Calculated properties

GaPtZrLi [F4̄3m, no. 216], biaxially strained by +1.5% in the (001) plane / SCAN+rVV10 / E_strained − E_unstrained 3.859 meV/atom / mean biaxial stress (tension positive) 2.769 GPa